Computed values

With B2GP-PLYP-D3(BJ)//ωB97X-D3(BJ), we obtain for the gas-phase dissociative electron attachment e⁻ + MoO2MeCl → Mo(O)MeCl + O⁻ (remark: not checked against measurements) a thermochemical threshold energy at 0 K of 5.35 eV.
With DFT (r2SCAN), we obtain for the Mo-terminated A15 Mo3Al(001) / 7 atomic planes of N-terminated rock-salt TiN(111) / Mo-terminated A15 Mo3Al(001) junction (listed bottom to top, 3:10:3 surface-cell match, strain ≤ 3.1%, close-packed rows parallel) (remark: an idealized interface; a lower structure may exist) an interlayer spacing (between the lower Mo3Al and the TiN) of 1.30 Å, a shortest Al-N distance (between the lower Mo3Al and the TiN) of 1.89 Å, a shortest Al-Ti distance (between the lower Mo3Al and the TiN) of 2.76 Å, a shortest Mo-N distance (between the lower Mo3Al and the TiN) of 2.00 Å and a shortest Mo-Ti distance (between the lower Mo3Al and the TiN) of 2.81 Å.
Calculations on MoOCl4 adsorbed on a full inhibitor layer of butylphosphonic acid (bound by BuPO3H2 → PC4H10O3* + ½ H2; 5.9 per nm²), less one molecule per cell, on clean (110) surface of molybdenum (10 Pa gas pressure, 1.54 nm² cell) with transition-state theory on optB88-vdW//r2SCAN+rVV10 (remark: not checked against measurements; each molecule is taken to wait as the bound ion; the adsorbed precursor is ionized, so this holds only at about one per cell; the reference layer relaxed to a lower form; with estimated vibrations) yield a log10 of the equilibrium fractional coverage by the intact molecule, ignoring reactions (400 °C) of 0.0.
With DFT (PBEsol), we obtain for Cl at the coincidence interface of Mo(110) with TiN(001) (one solute atom per 0.84 nm², matched at 12:10 surface cells, rotated by 26.2°, TiN strained by -1.9% and -4.1%) (remark: the same calculation in r2SCAN missed its lab check; an idealized interface, with no sites tried inside the TiN; the fracture surfaces are metastable) a Rice-Wang change in the work of separation per solute atom (negative if embrittling) (solute on the Mo fracture surface) of -3.59 eV.
Calculations on interstitial H near the interface of amorphous ZrO2 on amorphous Al2O3 (1.7 Å into the amorphous Al2O3 from interface 1, bonded to 1 O at charge +1, bonded to 1 Al at charge -1) with hybrid DFT (HSE06) (remark: one site in one model; a metastable level; the H stays a proton, with its electrons on the stack's own atoms; this method missed its lab check) yield a vertical level above valence band of amorphous ZrO2 (charge 0 to +1) of 3.56 eV, a relaxation energy after the vertical transition (charge 0 to +1) of 1.03 eV and a mass-weighted displacement ΔQ between the charge states (+1/0) of 3.5 amu^½ Å.
Calculations on As substituting for one Co atom 4.0 Å beneath the (0001) surface of ferromagnetic Co with BEEF-vdW on rescaled rev-vdW-DF2 geometries (remark: the same calculation in rev-vdW-DF2 missed its lab check on pure metals) yield a substitution energy (As taken from gaseous AsH3 minus 3/2 H2, Co returned to ferromagnetic solid Co) of -0.62 eV.
With HSE06 on r2SCAN geometries, we obtain for an O atom (bonded to 1 In, 1 Ga and 1 Zn; to 1 In, 1 Ga and 2 Zn without the defect; 3.37 Å from the defect) at interstitial H (charge -1; as a hydroxyl; nearest metals Zn at 2.3 Å, Zn at 2.5 Å, Ga at 2.6 Å, Zn at 2.6 Å and Ga at 2.7 Å) in InGaZnO$_{4}$ with an amorphous structure (remark: such values missed their lab check; a learned potential made the glass; metals trap two of the electrons, and in HSE06 such forms are almost never as stable as charge +1) a quadrupole coupling C_Q of ¹⁷O of 5.19 MHz.
With ωB97M-V//r2SCAN+rVV10, we obtain for the reaction SiH4(g) + H* → SiH3* + H2(g) (exchange with a surface group; the molecule's H atom bonds to the surface group's H atom, and the rest of the molecule stays on the surface) at a surface P atom on H-covered In0.5Ga0.5P(001)-2×2 (one H on each dimer, 1.28 nm² cell) (remark: not checked against measurements; one random arrangement of the alloy) an adsorption energy before reaction (negative if bound) of -0.34 eV, a reaction energy (from the separated reactants to the separated products) of 0.27 eV, a reaction energy (from the separated reactants to the adsorbed products, before desorption) of 0.17 eV and a desorption energy of the gaseous product of 0.10 eV.
With PBEsol + a Boltzmann size-effect model, we obtain for hcp Re in P63/mmc (averaged over orientations, single crystal with fully diffuse surfaces) (remark: not checked against measurements; the lattice has imaginary phonons at 295 K in one or more functionals) a square-wire resistivity at 295 K (5 nm wide) of 25.0 μΩ cm, a square-wire resistivity at 295 K (10 nm wide) of 18.7 μΩ cm, a square-wire resistivity at 295 K (20 nm wide) of 15.5 μΩ cm and a square-wire resistivity at 295 K (50 nm wide) of 13.7 μΩ cm.
Calculations on F on O's site next to Si on Zr's site in monoclinic ZrO2 in P21/c (charge -1, at a 4-fold site of O, C1 symmetry, atom: the defect's Si, with 3 O as neighbours) with DFT (r2SCAN) yield a single-atom (Einstein) wavenumber (stiffest axis, with all other atoms held) of 449 cm-1, a single-atom (Einstein) wavenumber (middle axis, with all other atoms held) of 423 cm-1 and a single-atom (Einstein) wavenumber (softest axis, with all other atoms held) of 378 cm-1.
With r2SCAN+SOC, we obtain for La$_{2}$Ni$_{2}$In in Pbam, orthorhombic (r2SCAN-optimized geometry with lattice parameters c < a < b) a product ρλ of resistivity and mean free path (constant mean free path, along a) of 34.2 ×10⁻¹⁶ Ω m², a product ρλ of resistivity and mean free path (constant mean free path, along b) of 25.5 ×10⁻¹⁶ Ω m², a product ρλ of resistivity and mean free path (constant mean free path, along c) of 14.8 ×10⁻¹⁶ Ω m² and a product ρλ of resistivity and mean free path (constant mean free path, from the conductivity's mean over directions) of 22.1 ×10⁻¹⁶ Ω m².
Calculations on fluorine substituting for oxygen next to the oxygen vacancy (F$_{\mathrm{O}}$–V$_{\mathrm{O}}$) in ferroelectric orthorhombic HfO$_{2}$ (global-minimum configuration found for each charge state) with DFT (r2SCAN) (remark: not checked against measurements) yield a transition level above valence band (0/-1) of 4.47 eV, a pressure coefficient of the transition level's height above the valence band (0/-1) of 11 meV/GPa and a pressure coefficient of the transition level's depth below the conduction band (0/-1) of 0 meV/GPa.
Calculations on an antiparallel SnS$_{2}$/ZrS$_{2}$ heterobilayer with AbC BaC stacking (SnS$_{2}$ on top) (sites labeled bottom to top, uppercase for anions and lowercase for cations, strained to the same lattice parameter) with rev-vdW-DF2 with spin-orbit coupling (remark: not checked against measurements) yield a theoretical band gap of 1.0 eV.
Calculations on the reaction [C2H6N]* + Ru(PhEt)(Et-chd) → [C2H6N]Ru(PhEt)* + Et-chd (Ru(PhEt)(Et-chd) = (1-ethyl-1,4-cyclohexadiene)(ethylbenzene)ruthenium) at a full inhibitor layer of bis(dimethylamino)dimethylsilane (bound by SiMe2(NMe2)2 → SiC4H12N* + C2H6N*; 1.1 per nm²), less one molecule per cell, on clean (100)-oriented TiN surface (10 Pa gas pressure, 1.78 nm² cell) with transition-state theory on r2SCAN+rVV10 (remark: not checked against measurements; from a constrained structure, not a true saddle; its electronic state is in doubt; with estimated vibrations) yield a log10 of the net rate per site in s⁻¹, ignoring competing reactions (150 °C) of -32.1, a log10 of the net rate per site in s⁻¹, ignoring competing reactions (250 °C) of -25.8 and a log10 of the net rate per site in s⁻¹, ignoring competing reactions (350 °C) of -21.9.
Calculations on strontium substituting for indium (Sr$_{\mathrm{In}}$) in ZB InP with r2SCAN+rVV10 yield a distance from the Sr atom to its nearest neighbour, P (charge +1) of 2.89 Å, a displacement of the Sr atom from the lattice site (charge +1) of 1.15 Å, a distance from the Sr atom to its nearest neighbour, P (charge 0) of 2.80 Å, a displacement of the Sr atom from the lattice site (charge 0) of 0.82 Å, a distance from the Sr atom to its nearest neighbour, P (charge -1) of 2.80 Å and a displacement of the Sr atom from the lattice site (charge -1) of 0.60 Å.
Calculations on c-C(CHCH$_{3}$)CHCHCHCHCH/Ru(0001) with rev-vdW-DF2 yield a net Bader charge on the adsorbate of -0.46 e, a work function change on adsorption (one adsorbate per 1.02 nm²) of -1.14 eV and a highest harmonic wavenumber of the adsorbate of 3072 cm-1.